Computed values

Hg2NbCl5 [I4mm] by r²SCAN+rVV10 => per-atom electron population of the occupied Hg(5d) states 10, normalized first moment of the occupied Hg 5d projected density of states about E_F -6.35 eV, per-atom electron population of the occupied Nb(4d) states 3.5, per-atom electron population of the occupied Cl(3p) states 5.3, normalized first moment of the occupied Cl 3p projected density of states about E_F -4.49 eV
TiTeS [P3m1] by r²SCAN+rVV10 => unscreened Drude plasma energy 1.68 eV, minimum unscreened ħω_p over polarizations 0.56 eV, energy of the lowest plasmon mode 5.85 eV, interband transition threshold 0.44 eV, fraction of incident sunlight absorbed by an opaque specimen 55 %, light transmittance τ_v of a 10 nm layer 38 %
Ta5Al3 [C2/m] by DFT-r2SCAN => product of resistivity and electron mean free path along the least favourable axis 29.3 ×10⁻¹⁶ Ω m²
Sr2Zn5Sn3 [Ibam] by DFT-r2SCAN => electronic DOS at the Fermi energy 0.27 per eV per atom
Cs2KCd2Cl7 [I4/mmm] by r²SCAN+rVV10 => mean net atomic charge of Cs from Bader analysis 0.87 e, mean net atomic charge of K from Bader analysis 0.90 e, mean net atomic charge of Cd from Bader analysis 1.23 e, mean net atomic charge of Cl from Bader analysis -0.73 e
K2NiRh2O6 [C2/m] by r²SCAN+U => electron band mass 8.60 m0
CaPd4Zn2 [Fmmm] by DFT-r2SCAN => width of the energy range where the principal components of Re ε differ in sign 0.00 eV, average interband contribution to Im(ε) in the 800–2500 nm range 34
SrMgZnIn2 [I-4m2] by DFT-r2SCAN => mean net atomic charge of Sr from Bader analysis 1.37 e, mean net atomic charge of Mg from Bader analysis 1.40 e, mean net atomic charge of Zn from Bader analysis -0.38 e, mean net atomic charge of In from Bader analysis -1.20 e
CoMn5S8 [F-43m] by DFT-r2SCAN => mean net atomic charge of Co from Bader analysis 0.90 e, mean net atomic charge of Mn from Bader analysis 1.31 e, mean net atomic charge of S from Bader analysis -0.93 e
B27 YCu by DFT-r2SCAN => product of resistivity and electron mean free path along the least favourable axis 22.4 ×10⁻¹⁶ Ω m²
C40 HfSn2 by DFT-r2SCAN => unscreened Drude plasma energy 4.69 eV, minimum unscreened ħω_p over polarizations 4.40 eV, energy of the lowest plasmon mode 14.94 eV, plasmonic quality factor −ε_1/ε_2 at 633 nm 0.01, fraction of incident sunlight absorbed by an opaque specimen 41 %, light transmittance τ_v of a 10 nm layer 18 %
La3Fe7Al2 [R-3m] by DFT-r2SCAN => formation energy per atom 0.02 eV/atom
TlInThCl6 [P-31c] by r²SCAN+rVV10 => main component V_zz of the EFG tensor at Tl 6.13 ×10²¹ V/m², η of the EFG at Tl 0.00, main component V_zz of the EFG tensor at In 2.03 ×10²¹ V/m², η of the EFG at In 0.00, absolute value of eQV_zz/h at the indium nucleus 37.9 MHz, highest pure quadrupole resonance frequency of indium 6.31 MHz
RbAlP2S7 [C2] by r²SCAN+rVV10 => electron band mass 1.30 m0
TiTaN [P4/mmm] by DFT-r2SCAN => average volume per atom 12.6 A^3/atom
corundum-type In2S3 by GW (G0W0 from r²SCAN) => computed direct gap E_g^dir 1.67 eV, renormalisation factor Z at the valence-band maximum 0.75, quasiparticle residue at the bottom of the conduction band 0.80, computed energy gap including spin-orbit interaction 1.45 eV, computed minimum vertical band gap in the presence of SOC 1.66 eV; vs measured: In2S3 (β, I41/amd): band gap 2.0 eV; In2S3 (β, tetragonal, spinel type, I41/amd): smallest direct gap 2.03 eV